Calculated properties

compound; symmetry; system; theory; remark; result; measured
OsAsP; #10; -; HSE; -; "computed least direct gap 1.61 eV; computed band gap with spin-orbit coupling 1.23 eV"; -
Y2Co2NiB6; #65; -; r²SCAN; -; volume 10.4 Å³ per atom; -
La4O4SeS2; Amm2; -; a fit to the RPA's screening (on r2SCAN's bands); -; inverse range of the screening 1.31 Å⁻¹; -
Dy2O2Te; #139; -; r²SCAN; 4f moments left out; net moment 0.00 μB per atom; -
Ca3Pt7B2; #166; -; r²SCAN; -; "shear modulus 69 GPa; Young's modulus 180 GPa"; -
Be2Sn2As3P; #5; temperature: 300; HSE; -; lattice thermal conductivity along c at 300 K by the Boltzmann equation in HSE06 26.53 W/(m K); -
CaAl2S4; #70; -; r2SCANh; -; "electronic permittivity 4.41; lowest optical vibration at Γ 69 cm⁻¹; highest vibration at Γ, with the longitudinal shift 536 cm⁻¹"; -
coesite (SiO2); -; -; r2SCAN+rVV10; -; "shear modulus 62 GPa; Young's modulus 156 GPa"; shear modulus = 61.6 GPa (coesite, single crystal, 298 K), Young's modulus = 157.06 GPa (coesite, 298 K, isotropic aggregate average from single-crystal elastic constants)